Computed values

At the PBEsol level, CaPbCdO2ICl [Cm] shows a static dielectric constant of 13.3.
At the PBEsol level, Nb2O5 [C2/m] shows a static dielectric constant of 30.0. When Nb2O5 (amorphous) is measured, the static permittivity is 40.
According to r2SCAN, γ-H2CdO2 has a static dielectric constant of 7.5.
According to r2SCAN, Ba2Ca2ZnCdS6 [Amm2] has a static dielectric constant of 12.7.